| crystal | space group | system | theory | remark | result |
|---|---|---|---|---|---|
| Mn5Si | P-62m | - | HSE12s | - | average DOS within approximately ±0.2 eV of the Fermi level 0.527 states/eV per atom |
| InLa6Sn2 | P-62m | - | HSE06 | - | average DOS within approximately ±0.2 eV of the Fermi level 0.923 states/eV per atom |
| Ru2Co | P-3m1 | (0001) surface, 18.9 Å film | PBEsol | - | average DOS within approximately ±0.2 eV of the Fermi level 1.508 states/eV per atom; spin polarization near the Fermi level -2.38 %; largest atomic spin magnetic moment 1.010 μ_B |
| Al3Co2Ni | P3m1 | (11-20) slab, 4.0 Å film | r2SCAN | - | average DOS within approximately ±0.2 eV of the Fermi level 0.644 states/eV per atom; spin polarization near the Fermi level -16.53 %; largest atomic spin magnetic moment 2.014 μ_B |
| MnCo2Al | Fm-3m | - | BEEF-vdW | - | average DOS within approximately ±0.2 eV of the Fermi level 0.511 states/eV per atom; mean carrier speed at the Fermi energy 1.559 10⁵ m/s; spin polarization near the Fermi level 79.18 %; largest atomic spin magnetic moment 2.643 μ_B |
| CaPtZn3 | Cmcm | (110) slab, 5.1 Å film | SOGGA | doubtful | average DOS within approximately ±0.2 eV of the Fermi level 0.442 states/eV per atom |
| Ga2PtZr2 | P4/mbm | (100) slab, 13.0 Å film | PBEsol | - | average DOS within approximately ±0.2 eV of the Fermi level 0.678 states/eV per atom |
| FeMoNiRh | I-4m2 | (100) slab, 7.3 Å film | PBEsol | - | average DOS within approximately ±0.2 eV of the Fermi level 1.003 states/eV per atom; spin polarization near the Fermi level -12.82 %; largest atomic spin magnetic moment 2.744 μ_B |
| YNbSi | P4/nmm | (001) surface, 15.4 Å film | r²SCAN+SOC | - | average DOS within approximately ±0.2 eV of the Fermi level 0.809 states/eV per atom |
| LaPd4Sn6 | - | (001) film, about 10 Å thick (on the ordered crystal's own axes), with Ge for the outermost Sn | PBEsol | doubtful | average DOS within approximately ±0.2 eV of the Fermi level 0.381 states/eV per atom |
| Ag2Pt3 | R-3m | (10-11) slab, 9.6 Å film | optB86b-vdW | - | average DOS within approximately ±0.2 eV of the Fermi level 1.003 states/eV per atom |
| Ge2Mn6P | P-62m | (10-10) slab, 10.9 Å film | PBEsol | - | average DOS within approximately ±0.2 eV of the Fermi level 0.993 states/eV per atom; spin polarization near the Fermi level 15.67 %; largest atomic spin magnetic moment 2.834 μ_B |
| Ir3Ti4 | P63/m | (0001) slab, 11.0 Å film | HSE06 | - | average DOS within approximately ±0.2 eV of the Fermi level 0.544 states/eV per atom |
| Ca3Sn | P63/mmc | (0001) slab, 11.1 Å film | r²SCAN+D3(BJ) | - | average DOS within approximately ±0.2 eV of the Fermi level 0.659 states/eV per atom |
| Co4FeGe | - | slab model of the (100) surface, about 15 Å thick (on the ordered crystal's own axes) | PBEsol | - | average DOS within approximately ±0.2 eV of the Fermi level 1.142 states/eV per atom; spin polarization near the Fermi level -56.47 %; largest atomic spin magnetic moment 2.425 μ_B |
| Y3PdAg2 | P4/mmm | (110) surface, 10.0 Å film | optB86b-vdW | - | average DOS within approximately ±0.2 eV of the Fermi level 0.843 states/eV per atom |
| Co2NiSi2Ti | Pmn21 | (100) slab, 7.2 Å film | r2SCAN | - | average DOS within approximately ±0.2 eV of the Fermi level 0.655 states/eV per atom |
| Ta4Mn | I4/m | - | PBEsol | - | average DOS within approximately ±0.2 eV of the Fermi level 0.842 states/eV per atom |
| Hf2ScZn9 | - | slab model of the (100) surface, about 8 Å thick (on the ordered crystal's own axes), with Hg for the outermost Zn | vdW-DF3-opt1 | - | average DOS within approximately ±0.2 eV of the Fermi level 0.730 states/eV per atom |
| C2TaZr | P4/nmm | - | PBEsol | - | average DOS within approximately ±0.2 eV of the Fermi level 0.245 states/eV per atom |
| CsCl-type LaTl | - | (110) slab, 13.9 Å film | PBEsol | - | average DOS within approximately ±0.2 eV of the Fermi level 1.000 states/eV per atom |
| CaGaGePd2 | P4/nmm | - | r2SCAN | - | average DOS within approximately ±0.2 eV of the Fermi level 0.513 states/eV per atom |
| PTeY2 | R-3m | (11-20) slab, 4.1 Å film | PBEsol | doubtful | average DOS within approximately ±0.2 eV of the Fermi level 0.816 states/eV per atom |
| Au2V3 | I4/mmm | (110) slab, 6.5 Å film | HSE06 | - | average DOS within approximately ±0.2 eV of the Fermi level 0.428 states/eV per atom |